First-principles data

According to HSE06 ΔSCF on r2SCAN geometries, an In atom (neighbours O at 2.16, 2.20, 2.21, 2.22 and 2.49 Å; H at 1.81 Å; nearest metal Ga at 3.02 Å; 1.81 Å from the defect) at an O vacancy with one H 2.1 Å away (charge -1; as H on metal; the missing O was bonded to 1 In and 2 Ga; the metals nearest to the vacant site are Ga at 1.6 Å, Ga at 1.6 Å, In at 2.3 Å, Ga at 3.5 Å and Ga at 3.8 Å) in amorphous multicomponent oxide with In, Ga and Zn cations in a mole ratio of 2:3:1 (remark: not checked against measurements; a learned potential made the glass; metals trap two of the electrons, and in HSE06 such forms are almost never as stable as charge +1; without the cell's charged background, about 0.2 eV higher per unit of positive charge) has an In 3d core-level shift (CLS) from the mean In binding energy in the pristine film of 0.11 eV.

According to r2SCAN ΔSCF, an In atom (with a share of the trapped electrons; neighbours O at 2.12, 2.17 and 2.33 Å; nearest metal Zn at 2.62 Å; 2.9 Å from the defect) at interstitial H (charge -1; as a hydroxyl; nearest metals Zn at 2.5 Å, Ga at 2.7 Å, In at 2.7 Å, Zn at 2.7 Å and In at 2.9 Å) in amorphous multicomponent oxide with In, Ga and Zn cations in a mole ratio of 3:1:1 (remark: not checked against measurements; a learned potential made the glass; it may ionize in a larger cell; metals trap two of the electrons, and in HSE06 such forms are almost never as stable as charge +1; without the cell's charged background, about 0.2 eV higher per unit of positive charge) has an In 3d core-level shift (CLS) from the mean In binding energy in the pristine film of -0.58 eV.

At the LAK ΔSCF on r2SCAN geometries level, an In atom (neighbours O at 2.12, 2.15, 2.15, 2.18 and 2.34 Å; nearest metal Zn at 2.99 Å) in amorphous multicomponent oxide with In, Ga and Zn cations in a mole ratio of 5:1:6 (sample 6, generated by quenching, no defect introduced) (remark: not checked against measurements; a learned potential made the glass) shows an In 3d core-level shift (CLS) from the mean In binding energy in the pristine film of -0.04 eV.

According to r2SCAN ΔSCF, an In atom (with a share of the trapped electrons; neighbours O at 2.09, 2.23, 2.31 and 2.49 Å; nearest metal Ga at 3.34 Å; 3.39 Å from the defect) at interstitial H (charge -1; as a hydroxyl; nearest metals Ga at 2.6 Å, In at 2.7 Å, In at 2.7 Å, In at 2.8 Å and Ga at 3.0 Å) in amorphous In-Ga mixed oxide with a molar In-to-Ga ratio of 2:1 (remark: not checked against measurements; a learned potential made the glass; it may ionize in a larger cell; metals trap two of the electrons, and in HSE06 such forms are almost never as stable as charge +1; without the cell's charged background, about 0.2 eV higher per unit of positive charge) has an In 3d core-level shift (CLS) from the mean In binding energy in the pristine film of -1.06 eV.

At the r2SCAN ΔSCF on HSE06 geometries level, an In atom (bonded to 4 O at 2.03 to 2.22 Å; 2.9 Å from the defect's centre; 5.7 Å into the amorphous InGaZnO4 from the other interface) at an O vacancy with added Cl (charge +1; 6.4 Å into the amorphous InGaZnO4 from the interface) in a stack of amorphous SiO2 on amorphous InGaZnO4 (model 2) (remark: atoms' shifts narrowly missed their lab check; one small model of the interface; includes a wider rearrangement of the stack) shows a XPS binding-energy shift of In 3d from the same atom's defect-free value of -0.14 eV.

According to HSE06 ΔSCF on r2SCAN geometries, an In atom (with a share of the trapped electrons; neighbours O at 2.09, 2.13, 2.20 and 2.20 Å; nearest metal In at 2.88 Å; 2.76 Å from the defect) at interstitial H (charge -1; as a hydroxyl; nearest metals In at 2.7 Å, In at 2.8 Å, In at 2.8 Å, In at 3.0 Å and In at 3.0 Å) in amorphous multicomponent oxide with In, Ga and Zn cations in a mole ratio of 10:1:1 (remark: not checked against measurements; a learned potential made the glass; metals trap two of the electrons, and in HSE06 such forms are almost never as stable as charge +1; includes a lasting rearrangement of the glass; without the cell's charged background, about 0.2 eV higher per unit of positive charge) has an In 3d core-level shift (CLS) from the mean In binding energy in the pristine film of -0.06 eV.

At the r2SCAN ΔSCF level, an In atom (with a share of the trapped electrons; neighbours O at 2.10, 2.19, 2.34 and 2.63 Å; nearest metal Zn at 2.86 Å; 2.0 Å from the defect) at an O vacancy with one H 3.1 Å away (charge -1; as H on metal; the missing O was bonded to 1 In, 2 Ga and 1 Zn; the metals nearest to the vacant site are Zn at 1.6 Å, In at 2.0 Å, Ga at 2.3 Å, In at 3.2 Å and Ga at 3.4 Å) in amorphous InGaZnO4 with a low mass density of 5.24 g cm⁻³ (remark: not checked against measurements; a learned potential made the glass; it may ionize in a larger cell; metals trap two of the electrons, and in HSE06 such forms are almost never as stable as charge +1; without the cell's charged background, about 0.2 eV higher per unit of positive charge) shows an In 3d core-level shift (CLS) from the mean In binding energy in the pristine film of -0.90 eV.

According to r2SCAN ΔSCF, an In atom (neighbours O at 2.09, 2.13, 2.16 and 2.19 Å; H at 1.84 Å; nearest metal In at 3.19 Å; 1.84 Å from the defect) at an O vacancy with one H 2.5 Å away (charge -1; as H on metal; the missing O was bonded to 3 In; the metals nearest to the vacant site are In at 1.7 Å, In at 2.0 Å, In at 2.5 Å, In at 3.3 Å and In at 4.0 Å) in amorphous In2O3 (remark: not checked against measurements; a learned potential made the glass; it may ionize in a larger cell; metals trap two of the electrons, and in HSE06 such forms are almost never as stable as charge +1; without the cell's charged background, about 0.2 eV higher per unit of positive charge) has an In 3d core-level shift (CLS) from the mean In binding energy in the pristine film of 0.04 eV.

According to r2SCAN ΔSCF, an In atom (with a share of the trapped electrons; neighbours O at 2.09, 2.22, 2.27 and 2.29 Å; nearest metal In at 2.86 Å; 2.52 Å from the defect) at interstitial H (charge -1; as a hydroxyl; nearest metals In at 2.5 Å, In at 2.6 Å, In at 2.8 Å, In at 3.0 Å and In at 3.3 Å) in amorphous In-Ga mixed oxide with a molar In-to-Ga ratio of 3:1 (remark: not checked against measurements; a learned potential made the glass; it may ionize in a larger cell; metals trap two of the electrons, and in HSE06 such forms are almost never as stable as charge +1; without the cell's charged background, about 0.2 eV higher per unit of positive charge) has an In 3d core-level shift (CLS) from the mean In binding energy in the pristine film of -0.24 eV.

According to r2SCAN ΔSCF on HSE06 geometries, an In atom (bonded to 5 O at 2.08 to 2.26 Å; 5.6 Å from the defect's centre; 1.1 Å into the amorphous InGaZnO4 from the interface) at an O vacancy with added H (charge +3; 0.4 Å into the amorphous InGaZnO4 from the interface) in a stack of amorphous Al2O3/amorphous InGaZnO4 heterostructure (remark: atoms' shifts narrowly missed their lab check; one small model of the interface; includes a wider rearrangement of the stack; an unsure alignment; atoms move off their sites; the passivant doesn't stay bonded at the defect) has an In 3d binding energy shift relative to the average inside the defect-free amorphous InGaZnO4 of 0.62 eV.